[hybrid DFT (HSE06)] cassiterite (tin(IV) oxide), Br_O: shortest Br–Sn separation, defect charge +1 = 2.42 Å, Br dopant offset from the lattice site at q = +1 = 0.48 Å